Computed values

Compound  System  Method  Remark  Result
Si–O bond cleavage in Si(OH)<sub>3</sub>-OSi(OH)<sub>3</sub> (a cluster model of SiO<sub>2</sub>) by aqueous F⁻ in the presence of NH<sub>4</sub>⁺  3 extra explicit H2O, [preassociated etchant] = 1 M, associative mechanism  ωB97M-V/SMD//B3LYP-D4  this method missed its lab check  Gibbs free energy barrier at 25 °C (largest rise from the reactants or any preceding minimum) 46.9 kJ mol⁻¹; log10(k<sub>Eyring</sub>/s⁻¹) per bond at 25 °C with 1 mol/L pre-associated etchant 4.6
reaction of Si(OH)<sub>3</sub>-OH with HCl in water that breaks the Si-O bond  3 extra explicit H2O, [preassociated etchant] = 1 M, associative mechanism  ωB97M-V/C-PCM//B3LYP-D4  this method missed its lab check  Gibbs free energy barrier at 25 °C (largest rise from the reactants or any preceding minimum) 70.8 kJ mol⁻¹; log10(k<sub>Eyring</sub>/s⁻¹) per bond at 25 °C with 1 mol/L pre-associated etchant 0.4
breaking of the Si–O bond in the SiO<sub>2</sub> model compound Si(OSiH<sub>3</sub>)F<sub>2</sub>-OSiH<sub>3</sub> by HF combined with ethanoic acid under aqueous conditions  3 extra explicit H2O, [preassociated etchant] = 1 M, associative mechanism  r2SCAN-D4/SMD//B3LYP-D4  this method missed its lab check  Gibbs free energy barrier at 25 °C (largest rise from the reactants or any preceding minimum) 36.3 kJ mol⁻¹; log10(k<sub>Eyring</sub>/s⁻¹) per bond at 25 °C with 1 mol/L pre-associated etchant 6.4
the aqueous cleavage of the Si-C bond of Si(CH2SiH3)2F-CH2SiH3 (a cluster model of SiC or SiCO) by F⁻  3 further explicit waters, etchant at 1 mol/L, associative path  ωB97M-V/SMD//B3LYP-D4  this method missed its lab check  Gibbs free energy barrier at 25 °C (largest rise from the reactants or any preceding minimum) 157.8 kJ mol⁻¹; log10 of the Eyring rate constant per bond (s⁻¹) at 25 °C and 1 M etchant -14.8; dilute-limit log k at 25 °C (k = second-order Eyring rate constant per bond in M⁻¹ s⁻¹) -14.8
In–N bond cleavage in In(OH)F(H<sub>2</sub>O)-NHIn(OH)<sub>2</sub>(H<sub>2</sub>O) (a cluster model of InN) by HF<sub>2</sub>⁻ in aqueous solution  3 additional explicit water molecules, 1 M etchant, pathway in which the metal first binds the incoming group  r2SCAN-D4/SMD//B3LYP-D4  this method missed its lab check; the metal has fewer neighbors than in many solids, so may react far more easily than its film; the metal may hold too few waters; ωB97M-V's barriers on metals are below measured ones; forms with a further bridge, which can be much lower, were left out  Gibbs free energy barrier at 25 °C (largest rise from the reactants or any preceding minimum) 70.1 kJ mol⁻¹; log10 of the Eyring rate constant per bond (s⁻¹) at 25 °C and 1 M etchant 0.5
aqueous reaction Si(OH)<sub>3</sub>-NHSiF<sub>3</sub> + HF + H<sub>3</sub>O⁺ (Si–N cleavage, silicon nitride cluster model)  associative route in 1 M pre-associated etchant with 3 extra explicit solvent waters, an alternative to the lowest-lying route located  ωB97M-V/C-PCM//B3LYP-D4  this method missed its lab check; ωB97M-V's Si-N barriers are far below those from measured etch rates  Gibbs free energy barrier at 25 °C (largest rise from the reactants or any preceding minimum) 70.1 kJ mol⁻¹
HF-induced Si–O bond rupture in the HSQ model compound SiH<sub>3</sub>–OSiH<sub>3</sub> in aqueous media  3 additional explicit H₂O, etchant at 1 mol L⁻¹, associative reaction path  LC-ωPBE-D3(BJ)/SMD//B3LYP-D4  this method missed its lab check  Gibbs free energy barrier at 25 °C (largest rise from the reactants or any preceding minimum) 52.1 kJ mol⁻¹; log10 of the Eyring rate constant per bond (s⁻¹) at 25 °C and 1 M etchant 3.7
the aqueous cleavage of the Si-C bond of Si(CH2SiH3)F2-CH2SiH3 (a cluster model of SiC or SiCO) by water  3 further explicit waters, in pure water, an alternative to the lowest path found, associative path  PBE0-D3(BJ)/SMD//B3LYP-D4  this method missed its lab check  Gibbs free energy barrier at 25 °C (largest rise from the reactants or any preceding minimum) 169.2 kJ mol⁻¹
aqueous cleavage of the Si-O bond of Si(OH)2-O in the ring Si(OH)2O(Si(OH)2O)2 (a cluster model of strained SiO2) by HF with H3O⁺  3 extra explicit H2O, [preassociated etchant] = 1 M, associative mechanism  r2SCAN-D4/SMD//B3LYP-D4  this method missed its lab check  Gibbs free energy barrier at 25 °C (largest rise from the reactants or any preceding minimum) 45.0 kJ mol⁻¹; log10(k<sub>Eyring</sub>/s⁻¹) per bond at 25 °C with 1 mol/L pre-associated etchant 4.9
HCl-induced splitting of Zr(OH)<sub>2</sub>F-OZr(OH)<sub>3</sub> (ZrO<sub>2</sub> model cluster) at its Zr–O bond under aqueous conditions  1 M pre-complexed etchant, +3 explicit H2O, new metal-ligand bond forms first  ωB97M-V/C-PCM//B3LYP-D4  this method missed its lab check; the metal has fewer neighbors than in many solids, so may react far more easily than its film; the metal may hold too few waters; ωB97M-V's barriers on metals are below measured ones; forms with a further bridge, which can be much lower, were left out  Gibbs free energy barrier at 25 °C (largest rise from the reactants or any preceding minimum) 66.2 kJ mol⁻¹; log10(k<sub>Eyring</sub>/s⁻¹) per bond at 25 °C with 1 mol/L pre-associated etchant 1.2
reaction of the silicon oxynitride model cluster Si(OSiH<sub>3</sub>)<sub>2</sub>(NH<sub>2</sub>)-NHSiH<sub>3</sub> with aqueous F⁻ to break the Si–N bond  3 added explicit waters, c(etchant) = 1 mol/L, associative path instead of the lowest path located  PBE0-D3(BJ)/SMD//B3LYP-D4  this method missed its lab check; ωB97M-V's Si-N barriers are far below those from measured etch rates  Gibbs free energy barrier at 25 °C (largest rise from the reactants or any preceding minimum) 89.2 kJ mol⁻¹
the aqueous cleavage of the Si-N bond of Si(OH)3-NH2 (a cluster model of silicon nitride) by HF  3 further explicit waters, etchant at 1 mol/L, associative path  LC-ωPBE-D3(BJ)/SMD//B3LYP-D4  this method missed its lab check; ωB97M-V's Si-N barriers are far below those from measured etch rates  Gibbs free energy barrier at 25 °C (largest rise from the reactants or any preceding minimum) 23.4 kJ mol⁻¹; log10 of the Eyring rate constant per bond (s⁻¹) at 25 °C and 1 M etchant 8.7
Si–O bond cleavage in Si(OH)<sub>2</sub>F-OSiH<sub>3</sub> (a cluster model of SiO<sub>2</sub>) by H<sub>2</sub>PO<sub>4</sub>⁻ in aqueous solution  3 additional explicit H₂O, etchant at 1 mol L⁻¹, associative reaction path  LC-ωPBE-D3(BJ)/SMD//B3LYP-D4  this method missed its lab check  Gibbs free energy barrier at 25 °C (largest rise from the reactants or any preceding minimum) 46.3 kJ mol⁻¹; log10 of the Eyring rate constant per bond (s⁻¹) at 25 °C and 1 M etchant 4.7
Si–Si oxidation in SiH(OH)<sub>2</sub>–SiH<sub>3</sub> (Si cluster model) by CH3COOOH(aq)  explicit solvation by 3 extra waters, 1 molar etchant, oxidation in more than one elementary step  ωB97M-V/C-PCM//B3LYP-D4  this method missed its lab check  Gibbs free energy barrier at 25 °C (largest rise from the reactants or any preceding minimum) 80.5 kJ mol⁻¹; log10 of the Eyring rate constant per bond (s⁻¹) at 25 °C and 1 M etchant -1.3
the aqueous cleavage of the Si-Si bond of Si(OH)3-SiH3 (a cluster model of silicon) by HF2⁻  4 further explicit waters, etchant at 1 mol/L, associative path  LC-ωPBE-D3(BJ)/SMD//B3LYP-D4  this method missed its lab check  Gibbs free energy barrier at 25 °C (largest rise from the reactants or any preceding minimum) 72.2 kJ mol⁻¹; log10 of the Eyring rate constant per bond (s⁻¹) at 25 °C and 1 M etchant 0.2
hydrolytic Si–N scission mediated by aqueous H<sub>2</sub>SO<sub>4</sub> in a SiF<sub>3</sub>-N(SiH<sub>3</sub>)<sub>2</sub> cluster representing silicon nitride  associative route in 1 M pre-associated etchant with 3 extra explicit solvent waters, an alternative to the lowest-lying route located  r2SCAN-D4/SMD//B3LYP-D4  this method missed its lab check; ωB97M-V's Si-N barriers are far below those from measured etch rates  Gibbs free energy barrier at 25 °C (largest rise from the reactants or any preceding minimum) 45.1 kJ mol⁻¹
the aqueous cleavage of the Ge-Si bond of GeH(OH)2-SiH3 (a cluster model of SiGe) by HF  3 further explicit waters, etchant at 1 mol/L, an alternative to the lowest path found, associative path  r2SCAN-D4/SMD//B3LYP-D4  this method missed its lab check; ωB97M-V's barriers for Ge and SiGe are far above those from measured etch rates  Gibbs free energy barrier at 25 °C (largest rise from the reactants or any preceding minimum) 151.5 kJ mol⁻¹
Si-H bond breaking in Si(OH)F<sub>2</sub>-H (etch species: OH⁻, solvent: water)  3 additional explicit H₂O, etchant at 1 mol L⁻¹, associative reaction path  LC-ωPBE-D3(BJ)/SMD//B3LYP-D4  this method missed its lab check  Gibbs free energy barrier at 25 °C (largest rise from the reactants or any preceding minimum) 75.2 kJ mol⁻¹; log10 of the Eyring rate constant per bond (s⁻¹) at 25 °C and 1 M etchant -0.4
acid hydrolysis of the Si–C bond in the low-k organosilicate cluster model Si(OH)F<sub>2</sub>-CH<sub>3</sub> by aqueous H<sub>3</sub>O⁺  3 additional explicit H₂O, etchant at 1 mol L⁻¹, associative reaction path  ωB97M-V/SMD//B3LYP-D4  this method missed its lab check; probably too high, as the hydronium must stay beside the bond  Gibbs free energy barrier at 25 °C (largest rise from the reactants or any preceding minimum) 191.4 kJ mol⁻¹; log10 of the Eyring rate constant per bond (s⁻¹) at 25 °C and 1 M etchant -20.7; dilute-limit log k at 25 °C (k = second-order Eyring rate constant per bond in M⁻¹ s⁻¹) -20.7
aqueous cleavage of the Si-O bond of Si(CH3)-O at a corner of the cage Si4O6, whose other corners bear H (a cluster model of a low-k organosilicate) by OH⁻  3 additional explicit H₂O, etchant at 1 mol L⁻¹, associative reaction path  r2SCAN-D4/SMD//B3LYP-D4  this method missed its lab check  Gibbs free energy barrier at 25 °C (largest rise from the reactants or any preceding minimum) 47.9 kJ mol⁻¹; log10 of the Eyring rate constant per bond (s⁻¹) at 25 °C and 1 M etchant 4.4
reaction in which H<sub>2</sub>O<sub>2</sub> in water oxidizes the germanium–silicon bond of the SiGe model cluster Ge(SiH<sub>3</sub>)(OH)<sub>2</sub>-SiH<sub>3</sub>  2 additional explicit waters, etchant concentration 1 mol L⁻¹, via a stepwise oxidation mechanism, not the lowest route located  PBE0-D3(BJ)/SMD//B3LYP-D4  this method missed its lab check; ωB97M-V's barriers for Ge and SiGe are far above those from measured etch rates  Gibbs free energy barrier at 25 °C (largest rise from the reactants or any preceding minimum) 79.7 kJ mol⁻¹
the aqueous cleavage of the Si-N bond of Si(NH2)3-N(CH3)SiH3 (a cluster model of SiCN) by HF with H3O⁺  3 further explicit waters, etchant at 1 mol/L, its parts already together, associative path  LC-ωPBE-D3(BJ)/SMD//B3LYP-D4  this method missed its lab check; probably overstates the barrier, as another protonated group would leave first; a lower path may exist; ωB97M-V's Si-N barriers are far below those from measured etch rates  Gibbs free energy barrier at 25 °C (largest rise from the reactants or any preceding minimum) 45.5 kJ mol⁻¹; log10(k<sub>Eyring</sub>/s⁻¹) per bond at 25 °C with 1 mol/L pre-associated etchant 4.8
acid hydrolysis of the Si–C bond in SiF<sub>3</sub>-CH<sub>2</sub>SiH<sub>3</sub> (a cluster model of SiC or SiCO) by H<sub>3</sub>O⁺ in aqueous solution  3 additional explicit H₂O, etchant at 1 mol L⁻¹, associative reaction path  ωB97M-V/SMD//B3LYP-D4  this method missed its lab check; probably too high, as the hydronium must stay beside the bond  Gibbs free energy barrier at 25 °C (largest rise from the reactants or any preceding minimum) 182.1 kJ mol⁻¹; log10 of the Eyring rate constant per bond (s⁻¹) at 25 °C and 1 M etchant -19.1; dilute-limit log k at 25 °C (k = second-order Eyring rate constant per bond in M⁻¹ s⁻¹) -19.1
Si–O bond hydrolysis of Si(OCH<sub>2</sub>CH<sub>3</sub>)<sub>3</sub>-OCH<sub>2</sub>CH<sub>3</sub> in water  pure water, 3 explicit water molecules added, direct adduct-free alternative to the lowest pathway identified  LC-ωPBE-D3(BJ)/SMD//B3LYP-D4  this method missed its lab check  Gibbs free energy barrier at 25 °C (largest rise from the reactants or any preceding minimum) 102.3 kJ mol⁻¹
acid-hydrolytic rupture of the Si–N linkage of Si(NH<sub>2</sub>)<sub>2</sub>F-NH<sub>2</sub> (a molecular model of silicon nitride) by H<sub>3</sub>O⁺ in aqueous media  3 added explicit waters, c(etchant) = 1 mol/L, associative path instead of the lowest path located  ωB97M-V/C-PCM//B3LYP-D4  this method missed its lab check; ωB97M-V's Si-N barriers are far below those from measured etch rates  Gibbs free energy barrier at 25 °C (largest rise from the reactants or any preceding minimum) 48.1 kJ mol⁻¹
the aqueous cleavage of the Sb-O bond of Sb(OH)2-OSb(OH)2 (a cluster model of the native oxide of a III-V compound of Sb) by acid hydrolysis with H3O⁺  3 further explicit waters, etchant at 1 mol/L, an alternative to the lowest path found, associative path  LC-ωPBE-D3(BJ)/SMD//B3LYP-D4  this method missed its lab check; rough, as a constrained structure stands in for a saddle; probably too high, as the hydronium must stay beside the bond  Gibbs free energy barrier at 25 °C (largest rise from the reactants or any preceding minimum) 27.8 kJ mol⁻¹
the aqueous oxidation of the Si-Si bond of Si(SiH3)3-SiH3 (a cluster model of silicon) by H2O2  3 further explicit waters, etchant at 1 mol/L, multistep oxidation  ωB97M-V/SMD//B3LYP-D4  this method missed its lab check  Gibbs free energy barrier at 25 °C (largest rise from the reactants or any preceding minimum) 128.5 kJ mol⁻¹; log10 of the Eyring rate constant per bond (s⁻¹) at 25 °C and 1 M etchant -9.7; dilute-limit log k at 25 °C (k = second-order Eyring rate constant per bond in M⁻¹ s⁻¹) -9.7
etch reaction in which HCl in water breaks the Zn-O bond of Zn(OH)(H<sub>2</sub>O)<sub>2</sub>-OGa(OH)<sub>2</sub>(H<sub>2</sub>O) (a cluster mimicking IGZO, ITO or another oxide of In, Ga, Zn or Sn)  1 M pre-complexed etchant, +3 explicit H2O, new metal-ligand bond forms first  ωB97M-V/SMD//B3LYP-D4  this method missed its lab check; the metal has fewer neighbors than in many solids, so may react far more easily than its film; the metal may hold too few waters; ωB97M-V's barriers on metals are below measured ones; forms with a further bridge, which can be much lower, were left out  Gibbs free energy barrier at 25 °C (largest rise from the reactants or any preceding minimum) 18.7 kJ mol⁻¹; log10(k<sub>Eyring</sub>/s⁻¹) per bond at 25 °C with 1 mol/L pre-associated etchant 9.5
etch reaction in which NH<sub>3</sub> in water breaks the Zn-O bond of Zn(OH)(H<sub>2</sub>O)<sub>2</sub>-OZn(OH)(H<sub>2</sub>O)<sub>2</sub> (a cluster mimicking IGZO, ITO or another oxide of In, Ga, Zn or Sn)  3 additional explicit water molecules, 1 M etchant, pathway in which the metal first binds the incoming group  LC-ωPBE-D3(BJ)/SMD//B3LYP-D4  this method missed its lab check; the metal has fewer neighbors than in many solids, so may react far more easily than its film; the metal may hold too few waters; ωB97M-V's barriers on metals are below measured ones; forms with a further bridge, which can be much lower, were left out  Gibbs free energy barrier at 25 °C (largest rise from the reactants or any preceding minimum) 37.9 kJ mol⁻¹; log10 of the Eyring rate constant per bond (s⁻¹) at 25 °C and 1 M etchant 6.2
aqueous cleavage of the Si-O bond of Si((CH2)3NH2)(OH)2-OSiH3 (a cluster model of a low-k film or a silane's monolayer) by OH⁻  3 additional explicit H₂O, etchant at 1 mol L⁻¹, associative reaction path  r2SCAN-D4/SMD//B3LYP-D4  this method missed its lab check  Gibbs free energy barrier at 25 °C (largest rise from the reactants or any preceding minimum) 63.4 kJ mol⁻¹; log10 of the Eyring rate constant per bond (s⁻¹) at 25 °C and 1 M etchant 1.7
hydrolytic scission of the Si–N linkage of Si(NHSiH<sub>3</sub>)<sub>2</sub>F-NHSiH<sub>3</sub>, a molecular model of silicon nitride, facilitated by 1,2-diaminoethane in aqueous medium  3 added explicit waters, c(etchant) = 1 mol/L, associative path instead of the lowest path located  r2SCAN-D4/SMD//B3LYP-D4  this method missed its lab check; ωB97M-V's Si-N barriers are far below those from measured etch rates  Gibbs free energy barrier at 25 °C (largest rise from the reactants or any preceding minimum) 43.4 kJ mol⁻¹
aqueous cleavage of the Si-O bond of Si(OH)3-OB(OH)3⁻ (a cluster model of borosilicate glass) by F⁻  3 additional explicit H₂O, etchant at 1 mol L⁻¹, associative reaction path  ωB97M-V/C-PCM//B3LYP-D4  this method missed its lab check; continuum solvation is poor at so high a charge  Gibbs free energy barrier at 25 °C (largest rise from the reactants or any preceding minimum) 73.9 kJ mol⁻¹; log10 of the Eyring rate constant per bond (s⁻¹) at 25 °C and 1 M etchant -0.2